Calculated properties

Calculations on FeRuAl$_{2}$ [P4/mmm] with r2SCAN yield an absorption cross section per particle volume (C$_{abs}$/V) for a small sphere immersed in water, 400 to 700 nm of 20 μm²/μm³ and an absorption cross section per particle volume (C$_{abs}$/V) for a small sphere immersed in water, 700 to 1350 nm of 4.8 μm²/μm³.
Calculations on Sc$_{2}$Pt$_{2}$Bi [P4/mbm] with r2SCAN yield a width of the photon-energy range with hyperbolic dispersion of 0.00 eV and an average interband ε₂ between 800 and 2500 nm of 39.
With HSE06, we obtain for ZnMn$_{3}$O$_{10}$ [P$\bar{1}$] a highest Mn on-site moment magnitude within atom-centered spheres of 2.65 μ_B and a highest O on-site moment magnitude within atom-centered spheres of 0.56 μ_B.
Calculations on CsSr$_{2}$NpO$_{5}$ [Immm] with r2SCAN yield an effective mass of electrons of 30.00 m0.
Calculations on Y6RhZn [I4/mmm] with r2SCAN yield a Drude plasma frequency of 1.99 eV, a square root of the mean-square Fermi velocity of 2.39 ×10⁵ m/s, an interconnect figure of merit ρλ of 31.6 ×10⁻¹⁶ Ω m², a minimum plasma energy ħω_p of 1.95 eV, a plasma frequency along the direction where it is highest of 2.07 eV and a ρλ product along the best axis of 29.8 ×10⁻¹⁶ Ω m².
Experimentally, CsHSO4 (P21/c) has a density of 3.352 g/cm³ (289 K). With r2SCAN, we obtain for monoclinic cesium hydrogen sulfate a shear elastic modulus of 7.8 GPa, a modulus of elasticity in tension of 20.5 GPa, a Poisson's ratio ν of 0.31, a volumetric mass density of 3.32 g/cm^3, a B of 17.7 GPa and a universal anisotropy factor A$_{U}$ of 1.6.
With r²SCAN+U shifted to the HSE06 gap, we obtain for SrLaFeVO$_{6}$ [P1] a principal refractive index at 589 nm (axis nearly normal to the ab plane) of 2.32, a refractive index n at 27° from [100] (λ = 589 nm) of 2.35 and a refractive index at 589 nm in a direction 28° from the b axis of 2.39.
With r2SCAN, we obtain for Ca$_{2}$Ru$_{7}$B$_{8}$ [P4$_{2}$/m] a Drude plasma frequency of 1.94 eV, a square root of the mean-square Fermi velocity of 2.46 ×10⁵ m/s, an interconnect figure of merit ρλ of 35.1 ×10⁻¹⁶ Ω m², a minimum plasma energy ħω_p of 1.82 eV, a plasma frequency along the direction where it is highest of 2.16 eV and a ρλ product along the best axis of 28.7 ×10⁻¹⁶ Ω m².
With r2SCAN, we obtain for Y$_{3}$CuGa$_{3}$Ge$_{2}$ [P$\bar{6}$2m] a formation enthalpy of -0.71 eV/atom.
Calculations on La$_{7}$SbP$_{5}$ [Cmcm] with r²SCAN+rVV10 yield a per-atom electron population of the occupied La(5d) states of 2.0, a per-atom electron population of the occupied La(4f) states of 0.1, a normalized first moment of the occupied La 4f projected density of states about E$_{F}$ of -2.11 eV, a per-atom electron population of the occupied Sb(5s) states of 1.5, a normalized first moment of the occupied Sb 5s projected density of states about E$_{F}$ of -9.21 eV and a per-atom electron population of the occupied Sb(5p) states of 3.8.
Calculations on Pt$_{2}$NiGe [Fmmm] with r2SCAN yield a worst-axis resistivity scaling figure of merit ρ$_{0}$ × λ of 53.6 ×10⁻¹⁶ Ω m².
Calculations on Cs2HgGaI3 [Immm] with r²SCAN+rVV10 yield a D(E$_{F}$) with spin-orbit interaction of 0.014 per eV per atom.